Simulation summary

rev-vdW-DF2 predicts that Al substituting for Ge in chalcopyrite CdGeAs2 (I-42d) (1 in 10) has an energy of substitution of -0.48 eV.